Calculated properties

Calculations on COSe (space group R3m) (+3% biaxial strain in the (10-10) plane) with TASK (remark: doubtful) yield a hole eff. mass (directional harmonic avg.) of 3.423 m_0. Calculations on In2GaAlO6 (space group Cm) (+0.5% biaxial strain in the (010) plane) with DFT-r2SCAN (remark: doubtful) yield a hole eff. mass (directional harmonic avg.) of 3.347 m_0. Calculations on MgZrTe2 (space group P63/mmc) with WC (remark: doubtful) yield a hole eff. mass (directional harmonic avg.) of 1.091 m_0. With DFT (LDA), we obtain for C30H36Br2N2O4 (space group P-1) (remark: doubtful) a hole eff. mass (directional harmonic avg.) of 3.229 m_0.